PET-OMat-S (machine-learned potential) gives SrAuSn3 (I4mm, tetragonal) (remark: without LO-TO splitting) a highest phonon wavenumber at q = 0 (without LO–TO splitting) of 167 cm-1.

DFT (PBEsol) predicts that NpIr2Si2 (P4/nmm, tetragonal) (+0.75% [001] uniaxial strain) (remark: not the ground state; without LO-TO splitting) has a highest phonon wavenumber at q = 0 (without LO–TO splitting) of 455 cm-1.

PET-OMAD-S (machine-learned potential) predicts that SnPb9Si2 (P-4m2, tetragonal) (remark: without LO-TO splitting) has a highest phonon wavenumber at q = 0 (without LO–TO splitting) of 267 cm-1.

DFT (PBEsol) gives AgAlSiSe4 (I-4, tetragonal) (remark: without LO-TO splitting) a highest phonon wavenumber at q = 0 (without LO–TO splitting) of 414 cm-1.

PET-OMat-S (machine-learned potential) predicts that NbMnFe (Imma, orthorhombic) (remark: without LO-TO splitting) has a highest phonon wavenumber at q = 0 (without LO–TO splitting) of 319 cm-1.

r²SCAN+D3(BJ) predicts that tin tetrafluoride (SnF4) (C2/c, monoclinic) (at 2 GPa) (remark: without LO-TO splitting) has a highest phonon wavenumber at q = 0 (without LO–TO splitting) of 554 cm-1.

PET-OMat-S (machine-learned potential) gives Ti7Ni6 (R-3m, rhombohedral) (remark: without LO-TO splitting) a highest phonon wavenumber at q = 0 (without LO–TO splitting) of 344 cm-1.

MACE-MPA-0 (machine-learned potential) predicts that LuHfIn (P4/nmm, tetragonal) (remark: without LO-TO splitting) has a highest phonon wavenumber at q = 0 (without LO–TO splitting) of 138 cm-1.